Computed values

B1 Pd2 [Pnnm, no. 58] was studied in PBEsol, where its density of states within about 0.4 eV of the Fermi level equals 0.267 states/eV per atom.

Within PBEsol, Pb2HgSnTe4 [P2/m] is found to have a density of states within about 0.4 eV of the Fermi level of 0.306 states/eV per atom.

Within HISS, AgCu2O4 [C2/c] is found to have a density of states within about 0.4 eV of the Fermi level of 0.181 states/eV per atom.

Within r2SCAN+SOC, Co8 Sc1 Zr3 [R3m, no. 160] is found to have a density of states within about 0.4 eV of the Fermi level of 1.206 states/eV per atom.

Within rev-vdW-DF2, a neutral Sn-on-La antisite (next to 2 La, 2 Pd and 5 Sn) in La4PdSn3 [Pmm2] (32-atom cell) is found to have a density of states within about 0.4 eV of the Fermi level of 0.879 states/eV per atom.

Within HSE06, substitutional phosphorus on the germanium site (site 6 of 6) in C1 Ge6 Si6 Sn1 [Cm, no. 8] (1 in 18) is found to have a density of states within about 0.4 eV of the Fermi level of 0.045 states/eV per atom.

Ge4 Ni3 Pt1 [Pm, no. 6] was studied in r2SCAN, where its density of states within about 0.4 eV of the Fermi level equals 0.314 states/eV per atom.

Substitutional silicon on the oxygen site in rutile RuO<sub>2</sub> (1 in 16) was studied in HISS, where its density of states within about 0.4 eV of the Fermi level equals 0.176 states/eV per atom.